{"formula": "A15 CoV3", "case": "Ir replacing vanadium, on 1 of 24 sublattice sites", "xc": "r2SCAN+rVV10+SOC", "remark": "doubtful: it includes the strain energy of another functional's geometry", "substitution energy [eV]": -0.68}
{"formula": "AuLuSi", "sg": "No. 187", "case": "Ge replacing Si, on 1 of 8 sublattice sites", "xc": "hybrid DFT (HSE06)", "substitution energy [eV]": 0.01}
{"formula": "Pt8LaCa3", "sg": "No. 8", "case": "Y replacing Ca (next to 4 Ca and 12 Pt), on 1 of 9 sublattice sites", "xc": "DFT (r2SCAN)", "substitution energy [eV]": -0.56}
{"formula": "cubic aluminum arsenide", "case": "Li replacing Al, on 1 of 16 sublattice sites", "xc": "MACE-MPA-0 (machine-learned potential)", "substitution energy [eV]": 1.23}
{"formula": "SrTi2Nb2O6", "sg": "Cmmm", "case": "N substituting for O (3-fold site), 1 in 18", "xc": "DFT (PBEsol)", "substitution energy [eV]": 3.09}
{"formula": "In3AuMg12", "sg": "No. 123", "case": "Cd replacing In (site 1 of 2), on 1 of 6 sublattice sites", "xc": "DFT (PBEsol)", "substitution energy [eV]": 0.18}
{"formula": "LaNi2O4", "sg": "C2/c", "case": "Sr substituting for La, 1 in 4", "xc": "DFT (r2SCAN)", "remark": "doubtful", "substitution energy [eV]": 2.62}
{"formula": "InCuSiO4", "sg": "No. 74", "case": "Bi replacing Si, on 1 of 6 sublattice sites", "xc": "DFT (r2SCAN)", "substitution energy [eV]": 4.43}
{"formula": "BeCN2", "sg": "No. 119", "case": "B replacing C, on 1 of 9 sublattice sites", "xc": "PET-OMAD-S (machine-learned potential)", "substitution energy [eV]": 0.22}
{"formula": "Ti2Rh", "sg": "I4/mmm", "case": "Mn substituting for Ti, 1 in 18", "xc": "DFT (PBEsol)", "substitution energy [eV]": 1.10}
{"formula": "magnesium orthovanadate (Mg3V2O8)", "sg": "No. 64", "case": "Ir replacing vanadium, on 1 of 4 sublattice sites", "xc": "DFT (r2SCAN)", "substitution energy [eV]": 9.02}
{"formula": "CdHgZn2Se4", "sg": "Pmm2", "case": "In substituting for Hg, 1 in 4", "xc": "DFT (r2SCAN)", "substitution energy [eV]": -0.03}
{"formula": "Sn2Si3C2Ge3", "sg": "C2", "case": "Ga substituting for Sn, 1 in 6", "xc": "DFT-LDA", "substitution energy [eV]": -0.22}
{"formula": "SnHgCs2Te4", "sg": "No. 121", "case": "Au replacing Hg, on 1 of 4 sublattice sites", "xc": "SevenNet-l3i5 (machine-learned potential)", "substitution energy [eV]": 0.27}
{"formula": "In3Sc2YN6", "sg": "No. 123", "case": "Sr replacing Y, on 1 of 4 sublattice sites", "xc": "DFT (r2SCAN)", "substitution energy [eV]": 4.60}
{"formula": "AlGa3Pd4La2", "sg": "No. 21", "case": "Pt replacing Pd (site 1 of 3), on 1 of 12 sublattice sites", "xc": "MACE-MPA-0 (machine-learned potential)", "remark": "doubtful: it relaxed to a cell whose proportions differ from the given one's by over 8%", "substitution energy [eV]": -0.37}